DFT results

| Formula | Theory | Remark | Longest Al-I bond length in the adsorbate [angstrom] |
|---|---|---|---|
| AlClI2 on the Al/Ni-terminated (110) surface of NiAl | rev-vdW-DF2 | a pose with a barely broken bond is lower; some starts fell apart, so it may be short-lived | 2.69 |